First-principles data

N-on-O substitutional defect near the amorphous HfO2/amorphous InGaZn4O7 heterointerface, 0.8 Å into the amorphous InGaZn4O7 from interface 2, at a site bonded to 1 Hf + 1 In + 2 Zn | DFT-HSE06 (remark: one site in one model; a metastable level; the glass itself may hold the carrier; this method missed its lab check) | (0/-1) charge transition level above the VBM of amorphous InGaZn4O7: 1.53 eV | (0/-1) charge transition level below the CBM of amorphous InGaZn4O7: 0.95 eV | (0/-1) charge transition level above the VBM of amorphous HfO2: 1.55 eV | (0/-1) charge transition level below the CBM of amorphous HfO2: 4.01 eV
C interstitial near the amorphous Al2O3/amorphous InGaZn4O7 interface, 0.1 Å into the amorphous Al2O3 from interface 2, bonded to 2 O + 1 Zn at charge +3, bonded to 1 Ga + 1 O + 1 Zn at charge 0 | TASK (remark: one site in one model; one charge is only metastable; includes a wider rearrangement of the stack; the defect moves or rebonds away from this site; the same calculation in HSE06 missed its lab check) | (+2/+1) charge transition level above the VBM of amorphous InGaZn4O7: 3.63 eV | (+2/0) charge transition level above the VBM of amorphous InGaZn4O7: 2.86 eV